Computed values

Task: estimate the RPBE//r²SCAN+rVV10 result for the reaction HF(g) → F(surface) + 1/2 H2(g) on F adsorbed on clean Al(110), coverage 4.4 nm⁻² (lateral cell area of 0.90 nm²) (remark: r2SCAN+rVV10 missed its lab check; a rebuilt layer, which a real surface needn't reach).
Answer: mean reaction energy (from zero up to this coverage) -1.57 eV

Task: estimate the HSE06//r²SCAN+rVV10 result for the reaction 1/2 Br2(g) → Br(surface) on initially bare Si(100), with buckled dimers (p(2×2)), after adsorbing 5.1 Br per nm² (1.18 nm² cell) (remark: r2SCAN+rVV10 missed its lab check on metals).
Answer: mean reaction energy (from zero up to this coverage) -2.27 eV and mean reaction energy (from 3.4 per nm² up to this coverage) -2.24 eV

Task: estimate the r²SCAN+rVV10 result for the reaction HF(g) → HF(surface, split or whole) on restructured bare (001) surface of monoclinic HfO2 following uptake of 0.9 HF per nm² (lateral cell area of 1.05 nm²) (remark: not checked against measurements).
Answer: mean reaction energy (from zero up to this coverage) -2.89 eV

Task: estimate the RPBE//r²SCAN+rVV10 result for the reaction 1/2 H2(g) → H(surface) on initially bare TiN(100), after adsorbing 5.6 H per nm² (0.71 nm² cell) (remark: not checked against measurements; a rebuilt layer, which a real surface needn't reach).
Answer: mean reaction energy (from zero up to this coverage) 0.22 eV and mean reaction energy (from 2.8 per nm² up to this coverage) 0.06 eV

Q: What does r²SCAN+rVV10 give for the reaction 1/2 H2(g) → H(surface) on amorphous InGaZnO4 slab with 5.2 H adatoms per nm² on its originally bare surface (lateral cell area of 1.16 nm²) (remark: not checked against measurements; a rebuilt layer, which a real surface needn't reach; one patch of a glass that a learned potential made)?
A: The mean reaction energy (from zero up to this coverage) is -0.62 eV and the mean reaction energy (from 3.4 per nm² up to this coverage) is -0.18 eV.

Task: estimate the RPBE//r²SCAN+rVV10 result for the reaction 1/2 Br2(g) → Br(surface) on initially bare Cu(100), after adsorbing 11.8 Br per nm² (1.01 nm² cell) (remark: r2SCAN+rVV10 missed its lab check; a rebuilt layer, which a real surface needn't reach).
Answer: mean reaction energy (from zero up to this coverage) -0.96 eV and mean reaction energy (from 7.9 per nm² up to this coverage) -0.34 eV

Task: estimate the RPBE//r²SCAN+rVV10 result for the reaction 1/2 N2(g) → N(surface) on N adsorbed on clean Ir(111), coverage 15.7 nm⁻² (lateral cell area of 0.76 nm²) (remark: r2SCAN+rVV10 missed its lab check; a rebuilt layer, which a real surface needn't reach).
Answer: mean reaction energy (from zero up to this coverage) 1.15 eV and mean reaction energy (from 11.8 per nm² up to this coverage) 1.78 eV

Q: What does r²SCAN+rVV10 give for the reaction H2O(g) → O(surface) + H2(g) on initially bare NiAl(110), after adsorbing 26.0 O per nm² (0.92 nm² cell) (remark: this method missed its lab check; a rebuilt layer, which a real surface needn't reach)?
A: The mean reaction energy (from zero up to this coverage) is -1.64 eV.

Q: What does RPBE//r²SCAN+rVV10 give for the reaction 1/2 Cl2(g) → Cl(surface) on initially bare Ag(111), after adsorbing 10.4 Cl per nm² (0.86 nm² cell) (remark: r2SCAN+rVV10 missed its lab check; a rebuilt layer, which a real surface needn't reach)?
A: The mean reaction energy (from zero up to this coverage) is -0.94 eV and the mean reaction energy (from 7.0 per nm² up to this coverage) is -0.76 eV.

Task: estimate the rev-vdW-DF2//r²SCAN+rVV10 result for the reaction HBr(g) → HBr(surface, split or whole) on clean (100) surface of MgO following HBr adsorption to a coverage of 2.8 molecules/nm² (lateral cell area of 1.41 nm²) (remark: not checked against measurements; a rebuilt layer, which a real surface needn't reach).
Answer: mean reaction energy (from zero up to this coverage) -1.23 eV and mean reaction energy (from 0.7 per nm² up to this coverage) -1.22 eV

Q: What does HSE06//r²SCAN+rVV10 give for the reaction OH(surface) + HCl(g) → Cl(surface) + H2O(g) on AlN(10-10), with one OH on each top Al and one H on each top N, after replacing 6.5 OH per nm² by Cl (lateral cell area of 0.93 nm²) (remark: not checked against measurements; the starting surface has a lower form)?
A: The mean reaction energy (from zero up to this coverage) is -0.03 eV and the mean reaction energy (from 4.3 per nm² up to this coverage) is 0.11 eV.

Task: estimate the HSE06//r²SCAN+rVV10 result for the reaction H(g) → H(surface) on originally pristine wurtzite-type ZnO(10-10) surface carrying 1.5 H adatoms per nm² (lateral cell area of 1.34 nm²) (remark: not checked against measurements).
Answer: mean reaction energy (from zero up to this coverage) -2.56 eV